CsMgAgTe<sub>2</sub> (Cmme, no. 67) | r2SCAN+D3(BJ) | mean atomic volume 35.4 Å³ per atom
BeHg<sub>2</sub>Zn<sub>2</sub>Te<sub>5</sub> (R3m, no. 160) | PBE0-1/3 | theoretical energy band gap 2.32 eV
NaHf<sub>2</sub>N<sub>3</sub> (P-3m1, no. 164) | mBEEF | heat of formation -1.64 eV/atom
Na6OSe2 (P-3m1) | SCAN+rVV10 (remark: doubtful: the cell isn't fully relaxed) | heat of formation -1.27 eV/atom